Compound; Symmetry; Case; Method; Remark; Interstitial F–vacancy binding energy without zero-point correction (positive = attractive) [eV]; Trapping energy of interstitial fluorine at the vacancy (positive if trapping is favourable, including r2SCAN zero-point energy) [eV]
Ta2AlC; P6_3/mmc; fluorine trapped by the aluminum vacancy, F adjacent to 2 Al and 2 Ta; PBEsol on rescaled r2SCAN geometries; not checked against measurements; 1.12; 1.11